DFT results

Crystal, Case, Method, Remark, Shortest Si-Ir distance from the solute [Å], Shortest Si-Ti distance from the solute [Å], Hirshfeld magnetic moment of the Si solute [μB], Voronoi volume of the Si solute [Å³]
Si at the coincidence interface of Ir(111) with Ti(0001), "most stable site, one solute atom per 1.02 nm², matched at 16:13 surface cells, rotated by 13.9°, Ti strained by 2.7% and 2.7%", r²SCAN, "an idealized interface, with no sites tried inside the Ti; the interface's composition is only metastable; a lower structure may exist", 2.39, 2.47, 0.00, 13.1